First-principles data

PdTe2, 2D sheet; GLLB-SC (remark: doubtful); electron band mass: 0.48 mₑ
PbSnO2Te (I4mm); SevenNet-l3i5 (machine-learned potential) (remark: without LO-TO splitting); highest-frequency Γ mode without LO–TO splitting: 461 1/cm
BaTiTe3 (P63/mmc); DFT-PBEsol; DOS within ~0.2 eV of E_F: 0.451 states/eV per atom
K2AgBr3 (P-3m1); DFT-PBEsol; modulus of rigidity (Hill average): 6.20 GPa; E_Hill: 17.13 GPa; elastic stiffness coefficient c11: 29.70 GPa; elastic stiffness coefficient c12: 24.15 GPa; elastic stiffness coefficient c13: 18.77 GPa